Computed values

r²SCAN run on Na₃Ba₂CaP₂Sb (space group Amm2, #38) finished: average distance from Ca to its 15 nearest neighbors = 3.619 Å
GGA-PBEsol run on CaLa₃Pd₂Zn₄ intermetallic (space group C2, #5) finished: average distance from Ca to its 15 nearest neighbors = 3.377 Å, average distance from La to its 15 nearest neighbors = 3.382 Å